Computed values

- the aqueous oxidation of the Ge-Ge bond of GeH(GeH3)2-GeH3 (a cluster model of germanium) by H2SO5, 3 further explicit waters, etchant at 1 mol/L, its parts already together, one-step oxidation: PBE0-D3(BJ)/SMD//B3LYP-D4 (remark: this method missed its lab check) ΔG(separated reactants → reactant complex) at 25 °C 27.6 kJ mol⁻¹, free-energy barrier relative to infinitely separated reactants, 2 Ge-O bonds form, Ge-Ge breaks, O-O breaks, 25 °C 116.1 kJ mol⁻¹, Gibbs free energy change from the separated reactants to the product complex at 25 °C -339.8 kJ mol⁻¹
- reaction Co(acac)2* → Co(acac)* + acac* on Si-terminated CoSi2(111) precovered with 4.7 I per nm², 1.49 nm² cell, acac: acetylacetonate: optB88-vdW//rev-vdW-DF2 (remark: the same calculation in rev-vdW-DF2 missed its lab check on clean surfaces' barriers; getting through the layer probably has a higher barrier; it binds differently on the clean surface) ΔEa,app (covered − clean), with gas-phase reference states 0.32 eV
- initially bare Si(100), with buckled dimers (p(2×2)), after adsorbing 13.5 N per nm², reaction NH3(g) → N(surface) + 3/2 H2(g), 1.18 nm² cell: r2SCAN+rVV10 (remark: this method missed its lab check on metals; a rebuilt layer, which a real surface needn't reach) mean differential reaction energy over the range from zero to this coverage -0.71 eV
- Zr at the Σ11 (113)[1-10] symmetric tilt grain boundary of fcc Rh, solute coverage of one atom per 0.84 nm²: DFT (r2SCAN) (remark: only its sign was checked against measurements) ΔW_sep per solute atom (Rice-Wang), solute at the most stable site of either fracture surface, negative for embrittlement -0.23 eV, ΔW_sep (solute at its lowest-energy fracture-surface site) -0.04 J m-2
- Pt (platinum) [Fm-3m, #225], (3 -1 1) surface, unreconstructed (100) vicinal: LDA on rescaled PBEsol geometries (remark: not checked against measurements) γ_surf 2.37 J m-2
- rhombohedral perovskite lanthanum aluminate, calcium substituting for lanthanum, energetically preferred configuration in each charge state: hybrid DFT (HSE06) (remark: rough, as the host's stress is far from linear; the supercell may bias an open shell's anisotropy; not checked against measurements) dE_f/dε_∥ ((001) biaxial strain, tension positive, charge state +1, EF = E_VBM) -6 meV/%, strain derivative of the defect formation energy for uniaxial stress along [100] (tensile strain positive), charge state +1, EF at the VBM, minimum over defect orientations -68 meV/%, max. dE_f/dε over orientations (uniaxial stress ∥ [100], tensile ε > 0, q = +1, EF = E_VBM) 32 meV/%
- Ge(001)-(2×1)-H surface, reaction Cl(g) + H* → HCl(g) (abstraction by a radical) at a surface Ge atom, 2.56 nm² surface cell: HSE06-D3(BJ)//r2SCAN+rVV10 with a ωB97M-V cluster correction (remark: not checked against measurements; the path is probably at a poor site) E(separated products) − E(separated reactants) -1.38 eV, ΔE_rxn from the separated reactants to the adsorbed products, prior to desorption -1.59 eV, product desorption energy 0.21 eV
- β-Si3N4(0001) surface with 6.0 NH2/nm² and 6.0 NH/nm², reaction N-InMe(NH2)* + NH3 → N-In(NH2)2* + CH4 (co-reactant's ligand exchange; following N-H* + InMe3 → N-InMe2* + CH4 and then N-InMe2* + NH3 → N-InMe(NH2)* + CH4; the grafted In is bonded to one N and two NH2 of the surface), 1.50 nm² supercell: transition-state theory on RPBE//r2SCAN+rVV10 (remark: r2SCAN+rVV10 missed its lab check on barriers) log10 of the pseudo-first-order rate constant (s⁻¹) for reaction of a free site with the gas at 1 Torr and 100 °C -18.0, log10 of the pseudo-first-order rate constant (s⁻¹) for reaction of a free site with the gas at 1 Torr and 200 °C -13.7, log10 of the pseudo-first-order rate constant (s⁻¹) for reaction of a free site with the gas at 1 Torr and 300 °C -10.9, log10 of the pseudo-first-order rate constant (s⁻¹) for reaction of a free site with the gas at 1 Torr and 400 °C -8.9